DFT results

Calculations on LaMn2SbAs [#63] with HSE06 yield a magnetic moment of 1.8 μB per atom.